{"compound": "beta-silicon carbide", "system": "complex of a missing silicon atom and a missing carbon atom, 3C polytype, charge -1, spin 1/2, about Cs symmetry, nucleus: C with 4 Si at 1.88 to 1.91 Å, 2.94 Å from the atom with the most spin, mean of 2 alike", "method": "DD-PBE0 on HSE06 geometries", "¹³C isotropic hyperfine parameter a_iso [MHz]": 15.4, "dipolar ¹³C hyperfine coupling constant T (A∥ = a_iso + 2T) [MHz]": 3.68, "∫(ρ↑ − ρ↓) dV over the atom's Voronoi cell [electrons]": 0.034}
{"compound": "C", "space_group": "Fd-3m", "system": "interstitial N, charge 0, spin 1/2, about C2v symmetry, nucleus: C with 4 C at 1.52 to 1.55 Å, 2.47 Å from the atom with the most spin, mean of 2 alike", "method": "HSE06", "¹³C isotropic hyperfine parameter a_iso [MHz]": 10.1, "dipolar ¹³C hyperfine coupling constant T (A∥ = a_iso + 2T) [MHz]": 1.15, "∫(ρ↑ − ρ↓) dV over the atom's Voronoi cell [electrons]": 0.002, "net s-electron spin within the atom's projector augmented-wave sphere [electrons]": 0.001}